DFT results

With ωB97M-V without VV10//ωB97X-D3(BJ), we obtain for gaseous Ru(C2H4)(CO)2 (name: dicarbonyl(ethylene)ruthenium) (remark: not checked against measurements) a mean electronic polarisability at zero frequency of 13.9 Å3.